Relaxed structures from a DFT study of these cases:
- tetrakis(dimethylamido)hafnium adsorbed on a full inhibitor layer of benzoic acid (bound by PhCOOH → C7H5O2* + ½ H2; 2.0 per nm²) on bare W(110)
- the reaction Hf(NMe2)4 → C8H23HfN4* + H* (by C-H scission; Hf(NMe2)4 = tetrakis(dimethylamido)hafnium) at a full inhibitor layer of benzoic acid (bound by PhCOOH → C7H5O2* + ½ H2; 2.0 per nm²) on bare W(110)
- the reaction Hf(NMe2)4 → Hf(NMe2)3* + NMe2* (Hf(NMe2)4 = tetrakis(dimethylamido)hafnium) at a full inhibitor layer of benzoic acid (bound by PhCOOH → C7H5O2* + ½ H2; 2.0 per nm²) on bare W(110)
- the reaction [C7H5O2]* + Hf(NMe2)4 → NMe2* + [C7H5O2]Hf(NMe2)3* (Hf(NMe2)4 = tetrakis(dimethylamido)hafnium) at a full inhibitor layer of benzoic acid (bound by PhCOOH → C7H5O2* + ½ H2; 2.0 per nm²) on bare W(110)
- tetrakis(dimethylamido)hafnium adsorbed on a full inhibitor layer of benzoic acid (bound by PhCOOH → C7H5O2* + ½ H2; 2.0 per nm²), less one molecule per cell, on bare W(110)
- the reaction Hf(NMe2)4 → C8H23HfN4* + H* (by C-H scission; Hf(NMe2)4 = tetrakis(dimethylamido)hafnium) at a full inhibitor layer of benzoic acid (bound by PhCOOH → C7H5O2* + ½ H2; 2.0 per nm²), less one molecule per cell, on bare W(110)

They can include metastable forms and reference structures, such as a clean host or a free molecule. Learned potentials proposed many of the starting structures, and made any amorphous part.

A slab (C29H39HfN4O6W84), relaxed in r2SCAN+rVV10 with the first 42 atoms held:
163
Lattice="12.9382 0 0 -5.9863 11.47 0 0 0 30" pbc="T T F"
W 3.862 0.273 6
W 11.586 0.819 6
W 6.373 1.365 6
W 1.159 1.912 6
W 8.883 2.458 6
W 3.669 3.004 6
W -1.545 3.55 6
W 6.179 4.096 6
W 0.965 4.643 6
W 8.69 5.189 6
W 3.476 5.735 6
W -1.738 6.281 6
W 5.986 6.827 6
W 0.772 7.374 6
W 8.497 7.92 6
W 3.283 8.466 6
W -1.931 9.012 6
W 5.793 9.558 6
W 0.579 10.104 6
W -4.635 10.651 6
W 3.09 11.197 6
W 0 0 8.235
W 7.724 0.546 8.235
W 2.51 1.092 8.235
W 10.235 1.639 8.235
W 5.021 2.185 8.235
W -0.193 2.731 8.235
W 7.531 3.277 8.235
W 2.317 3.823 8.235
W 10.042 4.37 8.235
W 4.828 4.916 8.235
W -0.386 5.462 8.235
W 7.338 6.008 8.235
W 2.124 6.554 8.235
W -3.09 7.101 8.235
W 4.635 7.647 8.235
W -0.579 8.193 8.235
W 7.145 8.739 8.235
W 1.931 9.285 8.235
W -3.283 9.832 8.235
W 4.441 10.378 8.235
W -0.772 10.924 8.235
W 6.399 1.368 10.445
W -1.939 9.02 10.444
W 3.094 11.2 10.448
W 3.88 0.277 10.452
W 11.588 0.832 10.483
W 1.16 1.905 10.487
W 8.902 2.464 10.48
W 3.648 2.999 10.471
W -1.531 3.567 10.478
W 6.181 4.103 10.473
W 0.971 4.636 10.476
W 8.674 5.177 10.464
W 3.47 5.72 10.462
W -1.758 6.29 10.471
W 5.984 6.841 10.473
W 0.773 7.369 10.456
W 8.487 7.896 10.47
W 3.276 8.469 10.487
W 5.788 9.572 10.457
W 0.59 10.101 10.486
W -4.63 10.648 10.47
W 10.244 1.645 12.564
W 5.046 2.183 12.637
W 4.883 4.967 12.594
W -0.406 5.474 12.643
W -3.089 7.087 12.576
W 4.618 7.619 12.611
W 1.913 9.299 12.636
W -3.269 9.871 12.588
W -0.811 10.915 12.602
W 7.708 0.555 12.718
W 2.525 1.049 12.726
W 7.564 3.315 12.729
W 2.393 3.806 12.729
W 2.126 6.531 12.739
W -0.598 8.225 12.724
W 7.145 8.757 12.668
W 4.427 10.363 12.721
W 0 0.027 12.752
W -0.199 2.744 12.778
W 10.048 4.366 12.77
W 7.345 6.047 12.796
C 5.522 8.746 14.537
C 5.646 0.862 14.567
C 3.522 2.262 14.617
C 5.796 3.326 14.643
C -1.14 4.295 14.617
O -0.464 3.131 14.749
O 2.928 3.462 14.695
O 10.452 4.272 14.738
C -1.151 6.834 14.726
C 1.014 8.057 14.665
O 2.741 1.195 14.751
C 4.966 2.144 14.807
C -0.442 5.56 14.82
C 1.01 5.586 14.838
O 7.275 6.344 14.82
H 5.006 7.803 14.824
C 6.97 8.722 14.839
C 7.643 10.007 14.779
H -0.952 11.443 14.824
C 7.088 0.728 14.861
C 7.856 1.947 14.876
C 7.247 3.262 14.879
H 5.329 4.284 14.92
C 1.754 6.812 14.908
C -0.431 8.075 14.895
C 4.754 9.965 14.873
C 5.474 11.205 14.894
C 6.919 11.261 14.923
H -2.199 6.823 15.048
H 1.538 8.975 14.98
H -4.25 10.025 15.104
H 1.484 4.686 15.204
C 7.697 7.52 15.238
H 10.951 0.622 15.263
H 8.864 1.909 15.279
H 0.45 0.629 15.409
H 7.721 4.059 15.439
H 2.648 6.834 15.52
H -0.898 8.878 15.45
H 3.864 9.865 15.483
H 1.413 11.394 15.519
O 8.718 7.589 15.961
H -1.717 11.389 16.763
H 1.952 0.569 17.006
H -1.768 4.976 17.091
H 9.44 5.316 17.098
H 5.57 7.051 17.255
H 7.024 6.045 17.354
H -1.145 9.863 17.472
C -1.851 10.69 17.6
C -2.581 5.421 17.682
N -3.212 10.208 17.664
H -5.177 10.949 17.804
C -4.144 11.309 17.818
H -0.213 6.695 17.87
C 6.404 6.747 17.915
N -2.318 6.806 17.989
Hf -3.757 8.284 18.08
N 7.172 7.875 18.38
H -1.557 11.235 18.513
H 10.263 4.812 18.597
C -1.011 6.977 18.577
H 5.517 9.166 18.67
H 1.998 0.38 18.766
H 5.951 6.196 18.754
H -0.849 8.016 18.877
C 6.371 8.736 19.22
H -0.88 6.355 19.477
H 6.968 9.562 19.615
H 5.957 8.192 20.084
N -3.426 8.548 20.135
H -2.87 10.56 20.242
H 8.979 6.538 20.418
C -3.013 9.698 20.892
C -3.639 7.41 20.995
H -2.068 9.515 21.431
H -2.722 7.133 21.54
H -3.755 9.969 21.662
H 8.527 7.61 21.755

A slab (C29H39HfN4O6W84), relaxed in r2SCAN+rVV10 with the first 42 atoms held:
163
Lattice="12.9382 0 0 -5.9863 11.47 0 0 0 30" pbc="T T F"
W 3.862 0.273 6
W 11.586 0.819 6
W 6.373 1.365 6
W 1.159 1.912 6
W 8.883 2.458 6
W 3.669 3.004 6
W -1.545 3.55 6
W 6.179 4.096 6
W 0.965 4.643 6
W 8.69 5.189 6
W 3.476 5.735 6
W -1.738 6.281 6
W 5.986 6.827 6
W 0.772 7.374 6
W 8.497 7.92 6
W 3.283 8.466 6
W -1.931 9.012 6
W 5.793 9.558 6
W 0.579 10.104 6
W -4.635 10.651 6
W 3.09 11.197 6
W 0 0 8.235
W 7.724 0.546 8.235
W 2.51 1.092 8.235
W 10.235 1.639 8.235
W 5.021 2.185 8.235
W -0.193 2.731 8.235
W 7.531 3.277 8.235
W 2.317 3.823 8.235
W 10.042 4.37 8.235
W 4.828 4.916 8.235
W -0.386 5.462 8.235
W 7.338 6.008 8.235
W 2.124 6.554 8.235
W -3.09 7.101 8.235
W 4.635 7.647 8.235
W -0.579 8.193 8.235
W 7.145 8.739 8.235
W 1.931 9.285 8.235
W -3.283 9.832 8.235
W 4.441 10.378 8.235
W -0.772 10.924 8.235
W 6.402 1.363 10.446
W 5.777 9.583 10.444
W 3.093 11.204 10.446
W 3.881 0.271 10.454
W 11.584 0.841 10.478
W 1.163 1.911 10.484
W 8.902 2.466 10.479
W 3.652 2.993 10.472
W -1.53 3.575 10.481
W 6.18 4.093 10.465
W 0.977 4.635 10.477
W 8.686 5.192 10.486
W 3.471 5.716 10.46
W -1.749 6.287 10.475
W 5.976 6.843 10.455
W 0.769 7.368 10.457
W 8.495 7.899 10.472
W 3.272 8.468 10.484
W -1.945 8.998 10.458
W 0.587 10.097 10.483
W -4.637 10.65 10.462
W 10.248 1.662 12.562
W 5.055 2.17 12.639
W 4.884 4.961 12.589
W -0.38 5.474 12.645
W 4.629 7.618 12.609
W 7.117 8.768 12.637
W 1.94 9.294 12.629
W -3.268 9.902 12.586
W -0.795 10.903 12.607
W -0.001 0.045 12.726
W 7.716 0.541 12.72
W 2.532 1.054 12.727
W 7.568 3.296 12.735
W 2.396 3.796 12.736
W 7.296 6.012 12.73
W 2.145 6.529 12.736
W -3.148 7.16 12.731
W -0.61 8.198 12.729
W 4.44 10.369 12.713
W -0.19 2.753 12.785
W 10.058 4.383 12.782
C 5.658 0.831 14.593
C 3.546 2.241 14.618
C -1.078 4.32 14.641
C 7.882 7.477 14.61
C 1.186 8.013 14.623
C 5.656 8.69 14.592
C 5.818 3.295 14.655
O 2.965 3.447 14.695
O -3.716 7.519 14.69
C -5.178 9.978 14.655
O 2.756 1.181 14.753
C 4.988 2.118 14.812
O -0.439 3.133 14.756
O 10.512 4.34 14.753
C 1.122 5.546 14.841
C -0.326 5.555 14.838
O 7.316 6.282 14.753
C -0.992 6.843 14.828
C 7.105 8.695 14.813
C 7.101 0.702 14.874
C 7.873 1.914 14.891
C 7.267 3.23 14.884
H 5.354 4.253 14.923
C 1.887 6.758 14.91
H 5.164 7.737 14.869
C -0.254 8.074 14.898
H 1.744 8.924 14.91
C 4.87 9.908 14.864
H -4.115 10.014 14.926
C 5.581 11.155 14.884
C 7.026 11.232 14.875
H -0.944 11.421 14.865
H 1.582 4.642 15.21
H -2.006 6.849 15.198
H 11.057 0.561 15.276
H 8.884 1.871 15.288
H 0.562 0.569 15.409
H 7.747 4.037 15.424
H 2.807 6.764 15.482
H -0.66 8.891 15.48
H 3.985 9.817 15.482
H 1.441 11.35 15.501
H 5.017 5.956 16.286
H -2.63 9.473 16.536
H 9.078 5.883 16.633
H 4.366 8.21 17.052
H 9.134 4.223 17.232
H 6.234 5.062 17.208
H -4.539 10.896 17.209
C 5.436 5.802 17.299
H -2.403 5.283 17.435
H -2.316 7.982 17.438
C 9.434 5.257 17.461
C -2.707 8.998 17.53
H 4.629 5.366 17.911
N 5.935 7.035 17.856
C 4.871 8 18.009
N -4.069 8.987 18.009
C -4.592 10.331 18.149
H -2.041 9.56 18.205
H 5.249 8.954 18.39
H 7.298 10.314 18.467
N 8.907 5.704 18.734
Hf 7.79 7.385 18.692
H 4.094 7.65 18.708
H -4.033 10.909 18.902
H 9.013 3.827 19.696
C 9.339 4.869 19.832
H -2.503 4.854 19.921
N 7.35 7.869 20.61
H 5.731 6.53 20.675
H 8.927 5.236 20.772
H -4.08 9.301 20.884
C 6.238 7.259 21.313
C 8.021 8.858 21.427
H 5.493 8.008 21.623
H 7.34 9.67 21.724
H 6.571 6.738 22.222
H 8.416 8.413 22.352

A slab (C29H39HfN4O6W84), relaxed in r2SCAN+rVV10 with the first 42 atoms held:
163
Lattice="12.9382 0 0 -5.9863 11.47 0 0 0 30" pbc="T T F"
W 3.862 0.273 6
W 11.586 0.819 6
W 6.373 1.365 6
W 1.159 1.912 6
W 8.883 2.458 6
W 3.669 3.004 6
W -1.545 3.55 6
W 6.179 4.096 6
W 0.965 4.643 6
W 8.69 5.189 6
W 3.476 5.735 6
W -1.738 6.281 6
W 5.986 6.827 6
W 0.772 7.374 6
W 8.497 7.92 6
W 3.283 8.466 6
W -1.931 9.012 6
W 5.793 9.558 6
W 0.579 10.104 6
W -4.635 10.651 6
W 3.09 11.197 6
W 0 0 8.235
W 7.724 0.546 8.235
W 2.51 1.092 8.235
W 10.235 1.639 8.235
W 5.021 2.185 8.235
W -0.193 2.731 8.235
W 7.531 3.277 8.235
W 2.317 3.823 8.235
W 10.042 4.37 8.235
W 4.828 4.916 8.235
W -0.386 5.462 8.235
W 7.338 6.008 8.235
W 2.124 6.554 8.235
W -3.09 7.101 8.235
W 4.635 7.647 8.235
W -0.579 8.193 8.235
W 7.145 8.739 8.235
W 1.931 9.285 8.235
W -3.283 9.832 8.235
W 4.441 10.378 8.235
W -0.772 10.924 8.235
W -1.937 9.019 10.448
W 3.089 11.201 10.448
W 3.882 0.275 10.468
W 11.583 0.834 10.482
W 6.395 1.366 10.451
W 1.161 1.906 10.487
W 8.898 2.463 10.481
W 3.652 2.999 10.473
W -1.532 3.566 10.474
W 6.181 4.103 10.473
W 0.975 4.632 10.478
W 8.672 5.178 10.467
W 3.473 5.718 10.46
W -1.758 6.284 10.466
W 5.988 6.843 10.473
W 0.777 7.365 10.452
W 8.489 7.901 10.467
W 3.277 8.468 10.483
W 5.787 9.575 10.454
W 0.593 10.102 10.485
W -4.635 10.65 10.465
W 10.24 1.645 12.557
W 4.893 4.971 12.593
W -0.399 5.466 12.647
W -3.079 7.082 12.574
W 4.615 7.625 12.601
W 1.912 9.303 12.629
W -3.266 9.837 12.605
W -0.806 10.925 12.637
W -0.005 0.04 12.742
W 7.684 0.559 12.739
W 2.507 1.077 12.718
W 5.039 2.189 12.651
W 7.565 3.323 12.726
W 2.397 3.802 12.735
W 2.138 6.531 12.734
W -0.571 8.188 12.697
W 7.153 8.775 12.666
W 4.418 10.366 12.718
W -0.199 2.743 12.776
W 10.052 4.366 12.769
W 7.352 6.061 12.79
H -2.09 10.388 13.909
C 5.465 8.788 14.508
C 5.673 0.904 14.645
C 3.528 2.275 14.629
C 5.796 3.367 14.62
C -1.139 4.285 14.616
C 1.05 8.032 14.646
O 2.924 3.469 14.714
O 10.454 4.267 14.746
C -1.13 6.829 14.711
C 7.593 10.043 14.747
O 2.758 1.199 14.77
C 4.977 2.182 14.828
O -0.465 3.12 14.756
C -0.434 5.549 14.823
C 1.017 5.565 14.829
H 4.94 7.85 14.8
C 6.915 8.756 14.83
H 5.087 0.024 14.939
C 7.121 0.784 14.895
C 7.877 2.011 14.869
C 7.249 3.319 14.871
H 5.322 4.328 14.883
O 7.277 6.38 14.866
C 1.778 6.785 14.9
C -0.395 8.061 14.866
C 4.714 10.014 14.866
C 5.44 11.254 14.87
C 6.887 11.308 14.908
H -2.186 6.831 15.009
H 1.576 8.953 14.952
H -4.296 10.049 15.034
H 10.916 0.675 15.23
H 1.483 4.661 15.19
H 8.892 1.992 15.254
C 7.627 7.569 15.259
H 0.427 0.675 15.39
H 7.71 4.121 15.433
H -0.852 8.905 15.361
H 2.673 6.798 15.512
H 3.817 9.924 15.467
H 1.473 11.46 15.552
O 8.63 7.701 16.052
H 9.359 5.489 16.585
H 5.269 5.867 16.853
H -2.102 9.334 16.895
H -2.355 11.197 16.931
H 4.77 8.258 17.122
C -2.72 10.191 17.152
H -2.049 5.148 17.394
C 9.804 5.241 17.545
H -5.666 11.01 17.536
H 1.739 0.6 17.65
H 6.631 5.163 17.738
N -3.858 9.987 17.677
H 9.434 4.251 17.849
C 5.831 5.902 17.8
N 6.376 7.221 18.033
C -4.689 11.136 18.007
C 5.352 8.244 18.054
Hf 8.291 7.829 18.195
H 5.792 9.244 18.173
H 5.143 5.602 18.604
N 9.493 6.245 18.554
H 4.647 8.103 18.886
H -4.835 11.165 19.087
H -1.752 5.821 19.749
C -2.848 5.876 19.825
H -2.577 9.077 19.989
H 9.742 4.883 20.144
N 8.301 8.646 20.091
H -3.111 6.591 20.602
H 6.3 8.306 20.619
C -3.439 9.242 20.641
H -3.539 10.331 20.796
C 7.194 8.792 21.01
H 6.954 9.851 21.205
H -3.189 8.809 21.62
H 7.423 8.337 21.986

A slab (C29H39HfN4O6W84), relaxed in r2SCAN+rVV10 with the first 42 atoms held:
163
Lattice="12.9382 0 0 -5.9863 11.47 0 0 0 30" pbc="T T F"
W 3.862 0.273 6
W 11.586 0.819 6
W 6.373 1.365 6
W 1.159 1.912 6
W 8.883 2.458 6
W 3.669 3.004 6
W -1.545 3.55 6
W 6.179 4.096 6
W 0.965 4.643 6
W 8.69 5.189 6
W 3.476 5.735 6
W -1.738 6.281 6
W 5.986 6.827 6
W 0.772 7.374 6
W 8.497 7.92 6
W 3.283 8.466 6
W -1.931 9.012 6
W 5.793 9.558 6
W 0.579 10.104 6
W -4.635 10.651 6
W 3.09 11.197 6
W 0 0 8.235
W 7.724 0.546 8.235
W 2.51 1.092 8.235
W 10.235 1.639 8.235
W 5.021 2.185 8.235
W -0.193 2.731 8.235
W 7.531 3.277 8.235
W 2.317 3.823 8.235
W 10.042 4.37 8.235
W 4.828 4.916 8.235
W -0.386 5.462 8.235
W 7.338 6.008 8.235
W 2.124 6.554 8.235
W -3.09 7.101 8.235
W 4.635 7.647 8.235
W -0.579 8.193 8.235
W 7.145 8.739 8.235
W 1.931 9.285 8.235
W -3.283 9.832 8.235
W 4.441 10.378 8.235
W -0.772 10.924 8.235
W 6.4 1.371 10.444
W -1.939 9.023 10.447
W 3.094 11.201 10.45
W 3.879 0.282 10.454
W 11.587 0.83 10.486
W 1.16 1.905 10.49
W 8.903 2.463 10.48
W 3.649 3 10.476
W -1.53 3.565 10.478
W 6.179 4.099 10.472
W 0.971 4.636 10.485
W 8.671 5.175 10.465
W 3.468 5.717 10.463
W -1.757 6.285 10.471
W 5.984 6.838 10.474
W 0.768 7.368 10.459
W 8.488 7.897 10.468
W 3.274 8.467 10.486
W 5.786 9.57 10.455
W 0.592 10.103 10.483
W -4.634 10.649 10.466
W 10.245 1.642 12.561
W 5.04 2.175 12.649
W 4.885 4.966 12.596
W -3.101 7.068 12.564
W 4.609 7.616 12.604
W 1.922 9.297 12.629
W -3.304 9.858 12.593
W -0.789 10.939 12.593
W 7.7 0.556 12.729
W 2.521 1.059 12.727
W 7.567 3.313 12.728
W 2.392 3.8 12.737
W -0.41 5.473 12.656
W 2.126 6.536 12.749
W -0.595 8.21 12.737
W 7.143 8.752 12.668
W 4.429 10.361 12.727
W 0.007 0.023 12.758
W -0.202 2.738 12.778
W 10.048 4.366 12.776
W 7.343 6.047 12.777
H -1.691 9.675 13.649
C 5.478 8.773 14.5
C 5.647 0.88 14.641
C 3.521 2.26 14.629
C 5.79 3.344 14.621
C -1.139 4.278 14.616
O 2.921 3.456 14.71
C -1.102 6.819 14.738
C 1.099 7.999 14.667
O 2.754 1.184 14.767
C 4.967 2.162 14.826
O -0.478 3.107 14.76
O 10.451 4.278 14.754
C -0.422 5.532 14.836
C 1.031 5.535 14.838
H 4.94 7.842 14.789
C 6.933 8.715 14.823
C 7.617 9.997 14.768
H 5.041 0.006 14.916
C 7.095 0.754 14.886
C 7.86 1.976 14.871
C 7.243 3.291 14.871
H 5.319 4.305 14.888
O 7.275 6.344 14.866
C 1.806 6.743 14.924
C -0.348 8.042 14.895
C 4.737 10 14.871
C 5.477 11.234 14.878
C 6.924 11.27 14.929
H -2.154 6.831 15.042
H 1.635 8.913 14.971
H -4.269 10.003 15.065
H 10.964 0.658 15.244
H 1.486 4.623 15.191
H 8.874 1.946 15.261
C 7.564 7.51 15.33
H 0.471 0.617 15.439
H 7.695 4.09 15.445
H -0.774 8.867 15.447
H 2.717 6.738 15.511
H 3.852 9.911 15.491
H 1.447 11.42 15.531
O 8.434 7.617 16.273
H 5.151 6.289 16.604
H -2.783 9.52 16.619
H 9.425 4.531 16.831
H 5.81 7.773 17.319
H 5.89 4.116 17.432
C 5.543 6.732 17.534
H -2.022 4.045 17.621
C -2.303 9.372 17.589
H -1.301 9.812 17.578
H -0.218 7.871 17.735
C 9.841 4.208 17.792
C -1.162 7.348 17.905
N -2.28 7.947 17.878
H 9.393 3.232 18.033
N 6.674 5.986 18.044
H -1.143 6.279 18.098
Hf 8.541 6.8 18.229
C 6.28 4.62 18.329
H 4.713 6.752 18.258
H -2.922 9.877 18.332
H 7.13 4.046 18.701
N 9.59 5.19 18.83
H 5.486 4.584 19.091
H 6.152 8.102 19.696
N 8.251 8.045 19.82
H -1.679 4.709 20.038
C 10.165 4.829 20.102
H -2.649 8.211 20.343
C 6.961 8.491 20.312
H 6.891 9.589 20.317
H 9.762 3.874 20.469
C -3.632 8.553 20.673
H -3.616 9.654 20.699
H 9.949 5.593 20.851
H 6.789 8.151 21.344
H -3.766 8.215 21.711

A slab (C29H39HfN4O6W84), relaxed in r2SCAN+rVV10 with the first 42 atoms held:
163
Lattice="12.9382 0 0 -5.9863 11.47 0 0 0 30" pbc="T T F"
W 3.862 0.273 6
W 11.586 0.819 6
W 6.373 1.365 6
W 1.159 1.912 6
W 8.883 2.458 6
W 3.669 3.004 6
W -1.545 3.55 6
W 6.179 4.096 6
W 0.965 4.643 6
W 8.69 5.189 6
W 3.476 5.735 6
W -1.738 6.281 6
W 5.986 6.827 6
W 0.772 7.374 6
W 8.497 7.92 6
W 3.283 8.466 6
W -1.931 9.012 6
W 5.793 9.558 6
W 0.579 10.104 6
W -4.635 10.651 6
W 3.09 11.197 6
W 0 0 8.235
W 7.724 0.546 8.235
W 2.51 1.092 8.235
W 10.235 1.639 8.235
W 5.021 2.185 8.235
W -0.193 2.731 8.235
W 7.531 3.277 8.235
W 2.317 3.823 8.235
W 10.042 4.37 8.235
W 4.828 4.916 8.235
W -0.386 5.462 8.235
W 7.338 6.008 8.235
W 2.124 6.554 8.235
W -3.09 7.101 8.235
W 4.635 7.647 8.235
W -0.579 8.193 8.235
W 7.145 8.739 8.235
W 1.931 9.285 8.235
W -3.283 9.832 8.235
W 4.441 10.378 8.235
W -0.772 10.924 8.235
W 6.39 1.347 10.426
W 0.761 7.369 10.431
W 3.848 0.262 10.501
W 11.589 0.82 10.49
W 1.168 1.911 10.473
W 8.902 2.451 10.468
W 3.671 3.022 10.476
W -1.54 3.565 10.474
W 6.188 4.094 10.471
W 0.955 4.643 10.451
W 8.676 5.174 10.471
W 3.491 5.737 10.467
W -1.767 6.298 10.468
W 5.983 6.82 10.483
W 8.509 7.925 10.486
W 3.279 8.467 10.477
W -1.94 9.031 10.454
W 5.798 9.545 10.466
W 0.576 10.094 10.476
W -4.634 10.649 10.493
W 3.09 11.181 10.45
W -0.006 0.057 12.62
W 10.229 1.63 12.566
W 5.086 2.174 12.596
W 2.256 3.833 12.582
W -0.436 5.452 12.628
W -3.101 7.157 12.594
W 1.942 9.24 12.578
W 7.752 0.485 12.704
W 2.448 1.147 12.665
W 7.567 3.241 12.655
W 10.011 4.372 12.735
W 4.788 4.921 12.739
W 7.303 5.936 12.689
W 2.118 6.538 12.697
W 4.62 7.618 12.732
W -0.591 8.198 12.682
W 7.207 8.743 12.668
W -0.751 10.911 12.657
W -0.275 2.719 12.793
W 4.463 10.322 12.75
W -3.274 9.939 12.901
O 2.922 2.726 14.344
C 4.213 3.197 14.512
C -1.157 4.316 14.608
C 1.221 7.902 14.57
C 6.146 10.394 14.624
C 5.126 0.856 14.669
C 6.634 2.829 14.743
O 4.378 4.494 14.721
C -0.99 6.813 14.673
C 0.31 11.459 14.732
C 7.778 1.953 14.797
C 5.287 2.278 14.795
O -0.572 3.109 14.772
O 10.424 4.408 14.848
C -0.354 5.511 14.79
C 1.096 5.456 14.767
C -0.215 8.02 14.808
C 7.618 0.536 14.917
H 1.585 0.782 14.921
O 7.191 5.664 14.851
C 1.896 6.641 14.874
C 5.147 7.679 14.907
C 6.584 7.953 14.865
H 1.747 8.818 14.871
C 7.056 9.28 14.851
C 4.744 10.207 14.939
N -3.245 10.449 14.902
H 6.531 11.392 14.892
H 4.198 0.426 14.997
H -2.025 6.857 14.996
C 7.566 6.889 15.049
C 4.3 8.843 14.966
H 6.741 3.828 15.147
H 1.542 4.517 15.084
H 0.157 10.468 15.14
H 8.698 2.388 15.167
H -4.908 9.455 15.254
H 2.827 6.587 15.42
H 4.834 6.779 15.428
H 3.33 8.674 15.402
H 2.37 11.424 15.447
H -0.54 8.771 15.508
H 4.218 10.962 15.508
C 2.088 0.085 15.601
O 8.744 7.077 15.556
H -2.362 8.671 15.586
C -2.665 9.635 15.958
H 2.797 0.669 16.203
H -4.654 11.174 16.305
H -1.819 10.146 16.449
H 10.643 2.528 16.704
Hf 9.365 5.334 16.722
H -3.413 9.45 16.742
H 9.338 1.395 17.066
N 8.821 3.434 17.282
H -0.763 3.876 17.263
H 7.347 7.938 17.294
H 7.128 2.175 17.411
C 9.789 2.355 17.365
H 0.289 5.278 17.453
N -1.775 5.703 17.585
C -0.649 4.818 17.799
H -0.666 7.493 17.756
C 7.574 3.05 17.91
H 6.852 3.868 17.867
H -2.4 7.641 18.12
N 8.244 6.252 18.186
C -1.53 6.987 18.215
C 7.423 7.438 18.257
H 10.169 2.217 18.389
H 6.402 7.206 18.602
H -0.522 4.589 18.868
H 7.719 2.776 18.966
H 7.836 8.166 18.976
H -1.31 6.873 19.287
H 9.046 4.826 19.524
C 8.399 5.705 19.526
H 7.432 5.413 19.962
H 8.847 6.45 20.203

A slab (C29H39HfN4O6W84), relaxed in r2SCAN+rVV10 with the first 42 atoms held:
163
Lattice="12.9382 0 0 -5.9863 11.47 0 0 0 30" pbc="T T F"
W 3.862 0.273 6
W 11.586 0.819 6
W 6.373 1.365 6
W 1.159 1.912 6
W 8.883 2.458 6
W 3.669 3.004 6
W -1.545 3.55 6
W 6.179 4.096 6
W 0.965 4.643 6
W 8.69 5.189 6
W 3.476 5.735 6
W -1.738 6.281 6
W 5.986 6.827 6
W 0.772 7.374 6
W 8.497 7.92 6
W 3.283 8.466 6
W -1.931 9.012 6
W 5.793 9.558 6
W 0.579 10.104 6
W -4.635 10.651 6
W 3.09 11.197 6
W 0 0 8.235
W 7.724 0.546 8.235
W 2.51 1.092 8.235
W 10.235 1.639 8.235
W 5.021 2.185 8.235
W -0.193 2.731 8.235
W 7.531 3.277 8.235
W 2.317 3.823 8.235
W 10.042 4.37 8.235
W 4.828 4.916 8.235
W -0.386 5.462 8.235
W 7.338 6.008 8.235
W 2.124 6.554 8.235
W -3.09 7.101 8.235
W 4.635 7.647 8.235
W -0.579 8.193 8.235
W 7.145 8.739 8.235
W 1.931 9.285 8.235
W -3.283 9.832 8.235
W 4.441 10.378 8.235
W -0.772 10.924 8.235
W 6.383 1.348 10.435
W 0.964 4.641 10.446
W 0.761 7.361 10.435
W 3.079 11.186 10.443
W 3.851 0.253 10.503
W 11.59 0.827 10.471
W 1.18 1.908 10.459
W 8.895 2.456 10.471
W 3.672 3.025 10.468
W -1.539 3.562 10.463
W 6.182 4.099 10.479
W 8.664 5.177 10.467
W 3.496 5.742 10.484
W -1.765 6.293 10.466
W 5.989 6.823 10.495
W 8.506 7.933 10.498
W 3.276 8.461 10.482
W -1.937 9.027 10.458
W 5.784 9.552 10.452
W 0.574 10.089 10.49
W -4.636 10.64 10.48
W 0.038 0.051 12.586
W 2.463 1.115 12.647
W 10.238 1.621 12.558
W 5.073 2.173 12.597
W 2.261 3.832 12.586
W -0.427 5.417 12.627
W -3.081 7.145 12.573
W 1.938 9.236 12.598
W 7.749 0.509 12.702
W 7.544 3.263 12.689
W 10.016 4.344 12.736
W 4.825 4.944 12.733
W 7.351 5.958 12.715
W 2.109 6.527 12.717
W -0.584 8.172 12.713
W 7.13 8.774 12.692
W 4.421 10.385 12.678
W -0.748 10.906 12.674
W -0.24 2.696 12.763
W 4.605 7.639 12.77
W -3.277 9.913 12.925
O 3.005 2.678 14.299
C 4.285 3.191 14.493
C 6.291 10.311 14.506
C -1.191 4.192 14.59
C 1.104 7.849 14.618
C 6.382 0.011 14.731
C 5.207 0.88 14.684
O -0.563 3.002 14.732
O 10.41 4.238 14.731
C 1.029 5.387 14.705
C -1.082 6.7 14.677
H 6.905 11.204 14.744
C 5.382 2.305 14.8
C 6.733 2.884 14.848
C -0.42 5.407 14.788
O 7.764 6.194 14.783
C -0.338 7.93 14.848
C 6.069 7.881 14.792
C 6.948 9.03 14.811
C 7.7 0.578 14.931
C 7.852 2 14.911
O 4.384 4.483 14.863
C 1.803 6.586 14.857
C 4.635 8.021 14.932
N -3.299 10.25 14.944
C 4.89 10.514 14.869
H 1.508 4.464 15.02
H -2.13 6.669 14.984
H 1.625 8.735 14.979
C 4.086 9.362 14.958
H 4.282 0.469 15.053
H 1.837 0.738 15.078
H 0.247 10.49 15.148
H 8.799 2.414 15.244
H 6.85 3.868 15.289
C 6.648 6.605 15.269
H 4.6 11.441 15.348
H 7.824 8.988 15.432
H 3.112 9.482 15.41
H 2.469 11.455 15.426
H 2.652 6.537 15.522
H 4.15 7.274 15.546
H -2.69 8.316 15.517
H -0.702 8.686 15.521
C -3.813 11.38 15.706
C -2.905 9.28 15.953
O 6.09 5.973 16.202
H -4.658 11.071 16.34
H 2.935 0.298 16.399
H -2.041 9.634 16.537
H 1.144 3.111 16.583
H 2.774 2.463 16.72
H -3.712 9.14 16.688
Hf 4.548 4.849 17.118
C 2.039 3.093 17.223
H 0.684 5.364 17.4
N 2.576 4.419 17.474
H 5.448 7.975 17.492
H 7.571 2.671 17.704
H 7.348 4.423 17.775
H 5.584 1.189 17.896
N 5.565 3.3 17.94
C 1.56 5.269 18.06
H 1.755 2.595 18.165
C 6.989 3.475 18.18
H 1.958 6.268 18.244
H 4.038 1.918 18.373
C 5.12 2.023 18.449
N 4.624 6.337 18.519
C 5.136 7.687 18.495
H 4.375 8.409 18.831
H 1.199 4.859 19.015
H 6.001 7.804 19.167
H 7.217 3.456 19.256
H 5.392 1.898 19.508
H 3.854 4.945 19.903
C 4.238 5.967 19.87
H 3.451 6.63 20.262
H 5.092 6.03 20.561
